## MoNbTi (P3m1, no. 156), (11-20) slab, 11.2 Å slab
rVV10 results
computed band gap: 0.00 eV

## As4GePbZn2 (C2, no. 5)
sX-LDA results
computed band gap: 0.19 eV

## Ag5SF4 (I4/m), (100) surface, 7.8 Å film
PBEsol results
computed band gap: 0.00 eV

## AcNaPb2S4 (I-4m2, no. 119)
r2SCANh results
computed band gap: 1.87 eV

## Sc5Ag4Al (P4/mmm), (110) surface, 4.8 Å film
HSE06 results
computed band gap: 0.00 eV

## Al5Fe4Ir (P4/mmm, no. 123), (110) slab, 8.2 Å slab
HSE06 results
computed band gap: 0.00 eV

## Ag2GeS2Se (Cmc21, no. 36), (100) slab, 17.7 Å slab
HSE06 results
computed band gap: 1.80 eV

## Ca2MgAsSb (Cmc21), (100) surface, 8.8 Å film
r2SCAN+D3(BJ) results
computed band gap: 1.05 eV

## AlO4Sr2 (I4/mmm, no. 139), (100) slab, 9.4 Å slab
SG4 results
computed band gap: 0.00 eV

## Cs3ReO4 (I-42m), (100) surface, 13.4 Å film
HSE06 results
computed band gap: 2.11 eV

## CoIrSc2 (Fm-3m, no. 225), (110) slab, 11.1 Å slab
HISS results
computed band gap: 0.00 eV

## ordered Sc2S2.5Se0.5 (C2/m, no. 12), (010) slab, 5.5 Å slab
HSE06 results
computed band gap: 1.51 eV

## BaN3W (C2/m, no. 12), (010) slab, 7.7 Å slab
HSE06 results
computed band gap: 1.73 eV

## MoV5 (C2/m, no. 12), (010) slab, 8.5 Å slab
r2SCAN results
computed band gap: 0.00 eV

## Sc5GaTe4 (I4/m), (110) surface, 12.9 Å film
r2SCAN results
computed band gap: 0.00 eV

## Ge2Si (I41/amd, no. 141), (101) slab, slab thickness 7.7 Å, H-passivated
HSE06@PBE results
computed band gap: 1.91 eV

## Al2LaPd5 (I4/mmm, no. 139), (100) slab, 4.2 Å slab
HSE06 results
computed band gap: 0.00 eV

## Pt4Cu5 (I4/mmm), (100) surface, 11.8 Å film
HSE06 results
computed band gap: 0.00 eV

## CoNiP2Sr (I-4m2, no. 119)
HSEsol results
computed band gap: 0.00 eV

## AgTi2Zr3 (P4/mmm, no. 123), (110) slab, 10.8 Å slab
HSE06 results
computed band gap: 0.00 eV

## In2TaTi3 (P4/mmm, no. 123)
PBEsol results
computed band gap: 0.00 eV

## palladium monosilicide (PdSi) (P4/nmm, no. 129)
PBEsol results
computed band gap: 0.00 eV
measured: PdSi (B31, Pnma): band gap = 0 eV (a metal, no gap)

## CHf2Sn (R3m, no. 160), (11-20) slab, 9.9 Å slab
HSEsol results
computed band gap: 0.00 eV

## Hf2NbGa (P4/mmm), (110) surface, 9.7 Å film
HSE06 results
computed band gap: 0.00 eV